Sc2NiAl (space group Pmm2)
functional: PET-OMat-S (machine-learned potential)
bulk modulus: 77 GPa

LiGa2Ge (space group P4/mmm)
functional: PET-OMat-S (machine-learned potential)
bulk modulus: 65 GPa